Relaxed structures from a DFT study of Cd on Ga's site at the Ga core of the 30° Shockley partial in GaSb (F-43m)

They can include metastable forms and reference structures, such as a clean host or a free molecule. Learned potentials proposed many of the starting structures, and made any amorphous part.

The defect in the perfect supercell (CdGa287Sb288), relaxed in r2SCAN:
576
Lattice="22.5373 -21.2484 0 22.5373 21.2484 0 0 0 17.3492" pbc="T T T"
Sb 22.536 -18.594 0
Ga 25.038 -17.709 0.001
Sb 25.038 -15.053 0.001
Sb 17.529 -15.047 0.001
Ga 20.033 -14.165 0.001
Ga 27.541 -14.169 0.001
Sb 12.52 -11.508 0
Sb 20.032 -11.508 0
Sb 27.54 -11.513 0.002
Ga 15.024 -10.624 0
Ga 22.536 -10.625 0.001
Ga 30.043 -10.627 -0.001
Sb 15.024 -7.967 -0.001
Sb 22.534 -7.969 0
Sb 30.018 -7.97 0.017
Ga 10.016 -7.082 0
Ga 17.528 -7.083 0
Ga 25.037 -7.085 0.001
Sb 10.017 -4.425 -0.001
Sb 17.53 -4.426 0
Sb 25.044 -4.428 0
Ga 5.005 -3.542 0
Ga 12.52 -3.54 0
Ga 20.035 -3.543 0
Ga 27.55 -3.547 -0.001
Sb 5.007 -0.885 -0.001
Sb 12.521 -0.883 -0.001
Sb 20.035 -0.887 -0.001
Sb 27.549 -0.889 0
Sb 35.049 -0.858 0.016
Sb 42.57 -0.888 -0.001
Ga 7.511 0 0
Ga 15.025 0.002 0
Ga 22.54 -0.002 0
Ga 30.054 -0.005 0
Ga 37.561 0.003 -0.001
Sb 7.512 2.656 0
Sb 15.025 2.659 -0.001
Sb 22.539 2.655 -0.001
Sb 30.051 2.654 0
Sb 37.563 2.661 0.002
Ga 10.016 3.544 0.001
Ga 17.53 3.542 -0.001
Ga 25.043 3.54 0
Ga 32.553 3.544 0
Ga 40.066 3.544 0.001
Sb 10.018 6.199 -0.001
Sb 17.529 6.198 -0.002
Sb 25.042 6.197 -0.001
Sb 32.553 6.201 0
Ga 12.521 7.097 -0.001
Ga 20.032 7.085 0
Ga 27.545 7.082 0
Ga 35.057 7.083 0
Sb 27.546 9.739 -0.001
Ga 15.043 10.623 0.031
Ga 22.534 10.625 0
Ga 30.048 10.625 0
Sb 30.051 13.282 -0.001
Ga 17.538 14.146 0.032
Ga 25.04 14.165 -0.001
Sb 25.04 16.821 -0.001
Ga 20.02 17.7 -0.001
Ga 22.534 21.245 0.001
Sb 15.073 13.251 0.071
Ga 21.283 -17.709 2.169
Sb 21.283 -15.052 2.169
Sb 28.798 -15.05 2.168
Ga 16.276 -14.164 2.17
Ga 23.786 -14.168 2.17
Sb 16.276 -11.507 2.169
Sb 23.785 -11.511 2.17
Sb 31.304 -11.507 2.166
Ga 11.267 -10.623 2.168
Ga 18.78 -10.624 2.169
Ga 26.289 -10.627 2.171
Sb 11.269 -7.966 2.167
Sb 18.779 -7.967 2.169
Sb 26.276 -7.971 2.176
Sb 33.813 -7.963 2.157
Ga 13.772 -7.082 2.168
Ga 21.283 -7.084 2.17
Ga 28.775 -7.087 2.179
Ga 36.336 -7.104 2.182
Sb 6.26 -4.425 2.168
Sb 13.773 -4.425 2.168
Sb 21.287 -4.428 2.168
Sb 28.8 -4.429 2.17
Sb 36.308 -4.436 2.157
Ga 31.31 -3.55 2.16
Ga 38.81 -3.551 2.162
Ga 8.763 -3.541 2.168
Ga 16.277 -3.54 2.168
Ga 23.792 -3.544 2.169
Sb 1.253 -0.885 2.169
Sb 8.764 -0.884 2.168
Sb 16.277 -0.884 2.168
Sb 23.792 -0.887 2.168
Sb 31.304 -0.889 2.17
Sb 38.813 -0.89 2.166
Ga 3.755 0 2.169
Ga 11.268 0.001 2.169
Ga 18.783 -0.001 2.167
Ga 26.297 -0.003 2.168
Ga 33.801 0.018 2.178
Ga 41.315 -0.004 2.167
Sb 3.756 2.656 2.169
Sb 11.269 2.657 2.169
Sb 18.783 2.654 2.167
Sb 26.295 2.654 2.168
Sb 33.802 2.672 2.175
Sb 41.317 2.654 2.168
Ga 6.26 3.542 2.169
Ga 13.772 3.544 2.169
Ga 21.286 3.541 2.168
Ga 28.799 3.539 2.169
Ga 36.309 3.544 2.171
Sb 13.774 6.199 2.167
Sb 21.286 6.197 2.167
Sb 28.798 6.196 2.168
Sb 36.309 6.201 2.17
Ga 8.765 7.086 2.167
Ga 16.286 7.064 2.181
Ga 23.79 7.082 2.168
Ga 31.3 7.084 2.169
Sb 16.288 9.711 2.183
Sb 23.79 9.739 2.167
Sb 31.301 9.741 2.168
Ga 11.273 10.629 2.163
Ga 18.783 10.622 2.173
Ga 26.293 10.624 2.168
Sb 18.815 13.279 2.184
Sb 26.296 13.281 2.167
Ga 21.307 14.163 2.181
Ga 28.797 14.167 2.167
Sb 21.286 16.821 2.166
Ga 23.787 17.706 2.168
Sb 22.536 -18.593 4.337
Ga 25.04 -17.707 4.337
Sb 17.527 -15.052 4.338
Sb 25.041 -15.051 4.337
Ga 20.03 -14.167 4.338
Ga 27.545 -14.165 4.337
Sb 12.519 -11.507 4.337
Sb 20.03 -11.51 4.338
Sb 27.546 -11.509 4.338
Ga 15.023 -10.623 4.338
Ga 22.534 -10.626 4.339
Ga 30.052 -10.624 4.336
Sb 15.022 -7.966 4.337
Sb 22.529 -7.969 4.341
Sb 30.05 -7.968 4.336
Ga 10.018 -7.081 4.336
Ga 17.525 -7.082 4.337
Ga 25.031 -7.085 4.344
Ga 32.561 -7.09 4.328
Sb 10.017 -4.425 4.337
Sb 17.529 -4.425 4.337
Sb 25.043 -4.428 4.338
Sb 32.557 -4.43 4.335
Sb 40.065 -4.43 4.335
Ga 5.008 -3.54 4.337
Ga 12.52 -3.54 4.337
Ga 20.034 -3.544 4.337
Ga 27.549 -3.544 4.338
Ga 35.065 -3.549 4.328
Sb 5.009 -0.884 4.337
Sb 12.521 -0.884 4.337
Sb 20.035 -0.888 4.335
Sb 27.546 -0.887 4.338
Sb 35.057 -0.887 4.336
Sb 42.569 -0.888 4.336
Ga 7.512 0.002 4.338
Ga 15.025 0.001 4.337
Ga 22.539 -0.002 4.336
Ga 30.052 -0.005 4.338
Ga 37.561 -0.005 4.335
Sb 7.513 2.658 4.337
Sb 15.026 2.657 4.337
Sb 22.539 2.654 4.335
Sb 30.05 2.654 4.338
Sb 37.561 2.654 4.338
Ga 10.017 3.545 4.338
Ga 17.534 3.53 4.341
Ga 25.043 3.539 4.336
Ga 32.55 3.549 4.343
Ga 40.064 3.539 4.337
Sb 10.018 6.201 4.337
Sb 17.538 6.182 4.345
Sb 25.043 6.196 4.335
Sb 32.551 6.205 4.34
Ga 12.523 7.087 4.337
Ga 20.037 7.079 4.339
Ga 27.546 7.082 4.337
Ga 35.056 7.084 4.338
Sb 12.523 9.742 4.335
Sb 20.039 9.735 4.339
Sb 27.547 9.738 4.336
Ga 15.031 10.621 4.338
Ga 22.541 10.622 4.34
Ga 30.049 10.627 4.336
Sb 22.556 13.278 4.345
Sb 30.053 13.283 4.334
Ga 17.534 14.159 4.338
Ga 25.054 14.166 4.342
Sb 25.043 16.822 4.337
Ga 20.031 17.702 4.336
Ga 22.535 21.246 4.337
Sb 15.028 13.278 4.355
Ga 21.283 -17.709 6.506
Sb 21.284 -15.052 6.506
Sb 28.799 -15.049 6.506
Ga 16.274 -14.167 6.506
Ga 23.788 -14.167 6.506
Sb 16.274 -11.509 6.506
Sb 23.788 -11.51 6.506
Sb 31.304 -11.506 6.506
Ga 11.267 -10.622 6.506
Ga 18.777 -10.625 6.506
Ga 26.293 -10.625 6.506
Sb 11.268 -7.965 6.505
Sb 18.774 -7.968 6.506
Sb 26.293 -7.969 6.506
Sb 33.807 -7.965 6.506
Ga 13.771 -7.082 6.506
Ga 21.276 -7.084 6.506
Ga 28.801 -7.087 6.507
Ga 36.315 -7.087 6.506
Sb 6.262 -4.425 6.505
Sb 13.773 -4.425 6.505
Sb 21.285 -4.427 6.506
Sb 28.801 -4.429 6.506
Sb 36.308 -4.428 6.506
Ga 8.765 -3.539 6.506
Ga 16.276 -3.541 6.506
Ga 23.79 -3.543 6.506
Ga 31.308 -3.548 6.506
Ga 38.813 -3.549 6.506
Sb 1.252 -0.886 6.506
Sb 8.766 -0.883 6.505
Sb 16.278 -0.885 6.506
Sb 23.79 -0.886 6.506
Sb 31.304 -0.889 6.506
Sb 38.812 -0.889 6.505
Ga 3.755 0 6.506
Ga 11.269 0.002 6.506
Ga 18.785 -0.009 6.506
Ga 26.294 -0.001 6.506
Ga 33.808 -0.004 6.506
Ga 41.316 -0.004 6.506
Sb 18.788 2.644 6.506
Sb 3.756 2.657 6.506
Sb 11.27 2.659 6.506
Sb 26.294 2.655 6.506
Sb 33.804 2.656 6.506
Sb 41.317 2.654 6.506
Ga 6.26 3.543 6.506
Ga 13.774 3.543 6.506
Ga 21.289 3.537 6.506
Ga 28.797 3.539 6.506
Ga 36.308 3.539 6.506
Sb 13.774 6.199 6.506
Sb 21.291 6.193 6.506
Sb 28.797 6.197 6.506
Sb 36.308 6.198 6.506
Ga 8.766 7.086 6.506
Ga 16.281 7.078 6.506
Ga 23.794 7.079 6.506
Ga 31.298 7.09 6.506
Sb 16.281 9.733 6.506
Sb 23.796 9.736 6.506
Sb 31.3 9.746 6.505
Ga 11.274 10.626 6.506
Ga 18.784 10.622 6.506
Ga 26.297 10.623 6.506
Sb 18.789 13.279 6.505
Sb 26.308 13.279 6.505
Ga 21.291 14.164 6.506
Ga 28.807 14.167 6.506
Sb 21.286 16.821 6.506
Ga 23.789 17.706 6.506
Sb 22.537 -18.593 8.674
Ga 25.04 -17.707 8.675
Sb 17.527 -15.052 8.674
Sb 25.041 -15.051 8.674
Ga 20.03 -14.167 8.674
Ga 27.545 -14.165 8.675
Sb 12.519 -11.507 8.674
Sb 20.03 -11.51 8.674
Sb 27.546 -11.509 8.675
Ga 15.023 -10.623 8.674
Ga 22.534 -10.626 8.674
Ga 30.052 -10.624 8.677
Sb 15.022 -7.966 8.675
Sb 22.529 -7.969 8.671
Sb 30.05 -7.967 8.676
Ga 10.018 -7.081 8.676
Ga 17.525 -7.082 8.676
Ga 25.031 -7.085 8.669
Ga 32.561 -7.089 8.685
Sb 10.017 -4.425 8.674
Sb 17.529 -4.425 8.675
Sb 25.042 -4.428 8.674
Sb 32.557 -4.43 8.677
Sb 40.065 -4.429 8.677
Ga 5.008 -3.54 8.674
Ga 12.52 -3.54 8.675
Ga 20.034 -3.544 8.676
Ga 27.549 -3.544 8.675
Ga 35.065 -3.549 8.684
Sb 5.009 -0.884 8.674
Sb 12.521 -0.884 8.674
Sb 20.035 -0.888 8.676
Sb 27.546 -0.887 8.673
Sb 35.057 -0.887 8.675
Sb 42.569 -0.888 8.675
Ga 7.512 0.002 8.674
Ga 15.025 0.001 8.675
Ga 22.539 -0.002 8.676
Ga 30.052 -0.004 8.675
Ga 37.561 -0.005 8.676
Sb 7.513 2.658 8.674
Sb 15.026 2.657 8.675
Sb 22.54 2.654 8.676
Sb 30.05 2.655 8.674
Sb 37.561 2.655 8.674
Ga 10.017 3.545 8.675
Ga 17.534 3.531 8.671
Ga 25.043 3.539 8.676
Ga 32.55 3.549 8.669
Ga 40.064 3.539 8.675
Sb 10.018 6.201 8.675
Sb 17.537 6.183 8.668
Sb 25.044 6.196 8.676
Sb 32.551 6.205 8.672
Ga 12.523 7.087 8.676
Ga 20.037 7.079 8.673
Ga 27.546 7.082 8.676
Ga 35.056 7.085 8.674
Sb 12.523 9.743 8.677
Sb 20.039 9.735 8.673
Sb 27.547 9.738 8.675
Ga 15.031 10.621 8.675
Ga 22.542 10.622 8.673
Ga 30.049 10.627 8.676
Sb 15.028 13.278 8.656
Sb 22.556 13.279 8.666
Sb 30.053 13.283 8.677
Ga 17.534 14.16 8.674
Ga 25.054 14.166 8.67
Sb 25.044 16.822 8.674
Ga 20.03 17.702 8.676
Ga 22.535 21.246 8.675
Ga 21.283 -17.709 10.843
Sb 21.283 -15.052 10.842
Sb 28.798 -15.05 10.843
Ga 16.276 -14.164 10.842
Ga 23.786 -14.167 10.842
Sb 16.276 -11.507 10.842
Sb 23.785 -11.511 10.842
Sb 31.304 -11.507 10.845
Ga 11.267 -10.623 10.844
Ga 18.78 -10.624 10.843
Ga 26.289 -10.627 10.842
Sb 11.269 -7.966 10.844
Sb 18.779 -7.967 10.843
Sb 26.276 -7.97 10.836
Ga 13.772 -7.082 10.844
Ga 21.283 -7.084 10.843
Ga 28.775 -7.087 10.834
Ga 36.335 -7.102 10.83
Sb 6.26 -4.425 10.843
Sb 13.773 -4.425 10.843
Sb 21.287 -4.428 10.843
Sb 28.8 -4.429 10.842
Ga 8.763 -3.541 10.843
Ga 16.277 -3.54 10.844
Ga 23.791 -3.544 10.844
Sb 1.253 -0.885 10.842
Sb 8.764 -0.884 10.843
Sb 16.278 -0.884 10.844
Sb 23.792 -0.887 10.844
Sb 31.304 -0.889 10.842
Sb 38.813 -0.889 10.844
Ga 3.756 0 10.842
Ga 11.268 0.001 10.843
Ga 18.783 -0.001 10.844
Ga 26.297 -0.003 10.844
Ga 33.8 0.019 10.833
Ga 41.315 -0.004 10.845
Sb 3.757 2.657 10.843
Sb 11.269 2.657 10.843
Sb 18.783 2.654 10.845
Sb 26.296 2.654 10.844
Sb 33.801 2.672 10.836
Sb 41.317 2.655 10.843
Ga 6.26 3.543 10.843
Ga 13.772 3.544 10.844
Ga 21.287 3.541 10.844
Ga 28.799 3.539 10.844
Ga 36.309 3.544 10.842
Sb 13.774 6.199 10.845
Sb 21.287 6.197 10.844
Sb 28.798 6.196 10.844
Sb 36.309 6.201 10.842
Ga 8.765 7.086 10.845
Ga 16.286 7.064 10.833
Ga 23.79 7.082 10.844
Ga 31.3 7.084 10.844
Sb 16.289 9.712 10.829
Sb 23.791 9.739 10.844
Sb 31.301 9.741 10.844
Ga 18.784 10.622 10.84
Ga 26.293 10.624 10.844
Sb 18.815 13.279 10.827
Sb 26.296 13.281 10.844
Ga 21.307 14.164 10.831
Ga 28.798 14.167 10.844
Sb 21.286 16.822 10.844
Ga 23.788 17.707 10.843
Sb 33.813 -7.963 10.856
Sb 36.308 -4.435 10.854
Ga 31.311 -3.55 10.853
Ga 38.81 -3.55 10.851
Ga 11.273 10.63 10.85
Sb 15.073 13.249 12.938
Sb 22.536 -18.593 13.011
Ga 25.039 -17.709 13.011
Sb 25.038 -15.053 13.011
Sb 17.529 -15.047 13.011
Ga 20.033 -14.164 13.011
Ga 27.541 -14.168 13.011
Sb 12.52 -11.508 13.012
Sb 20.032 -11.508 13.011
Sb 27.541 -11.512 13.01
Ga 15.024 -10.624 13.012
Ga 22.536 -10.625 13.012
Ga 30.044 -10.626 13.013
Sb 15.024 -7.966 13.012
Sb 22.534 -7.969 13.012
Sb 30.018 -7.969 12.995
Ga 10.016 -7.082 13.012
Ga 17.528 -7.082 13.012
Ga 25.037 -7.085 13.012
Ga 32.521 -7.104 13.023
Sb 10.017 -4.425 13.012
Sb 17.529 -4.426 13.012
Sb 25.044 -4.428 13.012
Sb 32.566 -4.436 13.015
Sb 40.058 -4.435 13.02
Ga 5.006 -3.542 13.012
Ga 12.52 -3.54 13.012
Ga 20.035 -3.543 13.012
Ga 27.55 -3.546 13.013
Ga 35.063 -3.508 13.02
Sb 5.008 -0.885 13.011
Sb 12.521 -0.883 13.012
Sb 20.035 -0.887 13.012
Sb 27.549 -0.888 13.012
Sb 35.048 -0.856 12.995
Sb 42.57 -0.887 13.012
Ga 7.511 0 13.011
Ga 15.025 0.002 13.012
Ga 22.54 -0.002 13.012
Ga 30.054 -0.004 13.013
Ga 37.561 0.003 13.012
Sb 7.512 2.656 13.012
Sb 15.025 2.659 13.012
Sb 22.539 2.655 13.012
Sb 30.051 2.654 13.012
Sb 37.563 2.661 13.01
Ga 10.016 3.544 13.011
Ga 17.53 3.542 13.013
Ga 25.043 3.54 13.012
Ga 32.553 3.544 13.012
Ga 40.066 3.544 13.011
Sb 10.018 6.199 13.013
Sb 17.529 6.198 13.014
Sb 25.042 6.197 13.012
Sb 32.553 6.201 13.012
Ga 12.521 7.097 13.013
Ga 20.032 7.085 13.012
Ga 27.545 7.082 13.012
Ga 35.057 7.083 13.012
Sb 20.032 9.741 13.013
Sb 27.546 9.739 13.012
Sb 12.525 9.751 13.02
Ga 15.042 10.622 12.983
Ga 22.535 10.625 13.012
Ga 30.048 10.626 13.012
Sb 22.538 13.282 13.013
Sb 30.051 13.282 13.012
Ga 17.538 14.146 12.98
Ga 25.04 14.165 13.013
Sb 25.04 16.822 13.012
Ga 20.02 17.7 13.012
Ga 22.534 21.246 13.011
Ga 21.291 -17.699 15.18
Sb 28.784 -15.065 15.18
Sb 21.288 -15.044 15.18
Ga 16.276 -14.165 15.181
Ga 23.791 -14.163 15.181
Sb 16.276 -11.508 15.18
Sb 23.789 -11.508 15.18
Sb 31.28 -11.537 15.181
Ga 11.268 -10.623 15.181
Ga 18.78 -10.624 15.181
Ga 26.293 -10.624 15.181
Ga 33.767 -10.627 15.182
Sb 11.269 -7.966 15.18
Sb 18.779 -7.967 15.18
Sb 26.288 -7.968 15.181
Sb 33.715 -8 15.182
Ga 13.772 -7.082 15.181
Ga 21.283 -7.084 15.181
Ga 28.794 -7.088 15.181
Cd 36.307 -7.081 15.18
Sb 6.26 -4.425 15.18
Sb 13.773 -4.425 15.18
Sb 21.287 -4.428 15.18
Sb 28.803 -4.43 15.18
Sb 36.312 -4.325 15.18
Ga 31.311 -3.551 15.181
Ga 8.763 -3.54 15.18
Ga 16.277 -3.541 15.181
Ga 23.792 -3.544 15.181
Ga 38.805 -3.507 15.181
Sb 1.248 -0.889 15.18
Sb 8.764 -0.884 15.18
Sb 16.278 -0.884 15.18
Sb 23.792 -0.887 15.18
Sb 31.306 -0.89 15.18
Sb 38.834 -0.855 15.18
Ga 3.75 -0.005 15.18
Ga 11.268 0.003 15.181
Ga 18.783 -0.001 15.181
Ga 26.297 -0.003 15.181
Ga 33.808 0.003 15.181
Ga 41.33 0.02 15.18
Sb 3.75 2.649 15.18
Sb 11.269 2.659 15.18
Sb 18.783 2.654 15.18
Sb 26.295 2.654 15.18
Sb 33.804 2.661 15.18
Sb 41.327 2.672 15.18
Ga 6.252 3.531 15.181
Ga 13.772 3.548 15.181
Ga 21.286 3.542 15.181
Ga 28.799 3.539 15.181
Ga 36.31 3.541 15.181
Sb 13.773 6.204 15.18
Sb 21.285 6.198 15.18
Sb 28.798 6.197 15.18
Sb 36.31 6.199 15.18
Ga 8.747 7.064 15.181
Ga 16.276 7.096 15.181
Ga 23.788 7.083 15.181
Ga 31.3 7.085 15.181
Sb 16.269 9.75 15.181
Sb 23.788 9.74 15.18
Sb 31.301 9.742 15.18
Ga 18.773 10.63 15.181
Ga 26.292 10.624 15.181
Sb 18.769 13.285 15.18
Sb 26.296 13.281 15.18
Ga 21.272 14.161 15.181
Ga 28.797 14.166 15.181
Sb 21.28 16.819 15.18
Ga 23.782 17.703 15.18
Ga 32.521 -7.104 17.342
Sb 32.565 -4.437 17.346
Sb 40.058 -4.435 17.341
Ga 35.063 -3.51 17.342
Sb 20.031 9.741 17.347
Sb 12.526 9.751 17.341
Sb 22.538 13.281 17.347
